First-principles data

The band of the Si-O stretch of OH bonded to Si (mixed with the bend of OH bonded to Si; motion of the slab's own bonds; the lower in wavenumber of 2 such; 2 modes per cell) at the reacting site after the step Hf-O-H* + HfCl4 → Hf-O-HfCl3* + HCl (earlier: HfCl4 binds at O-H and loses Cl as HCl, then H2O replaces the grafted group's Cl with OH, releasing HCl (three times)) on α-cristobalite SiO2(101) with 4.9 single silanols per nm² (1.6 nm² cell) was studied in r2SCAN+rVV10 (remark: the product may have lower forms), where its d_avg of the bonds involved in the stretching mode equals 1.626 Å, its longitudinal interatomic force constant (Cartesian IFC) of the bond equals 26.7 eV/Å² and its band composition (share of the assigned motion) equals 42 %.